{"formula": "K4H3Cl", "sg": "Cmmm", "case": "S_Cl, on 1 of 8 sublattice sites", "xc": "HLE17", "remark": "doubtful: differences from other cells or methods may come from unequal k-meshes, smearings or other settings", "largest spin moment on one atom [μB]": 0.550}
{"formula": "SbSe", "sg": "C2/m", "case": "Se_i⁰, supercell size: 36 atoms, chemical potential limit: Sb-rich", "xc": "r2SCAN+D4", "remark": "doubtful: it includes the strain energy of another functional's geometry", "defect formation energy [eV]": 0.89}